Computed values

Task: estimate the HSE06+D3 result for yttrium oxide iodide (YOI) [Pmmn].
Answer: calculated band gap 4.13 eV

Q: What does HISS give for TiVN [P4/nmm]?
A: The calculated band gap is 0.00 eV.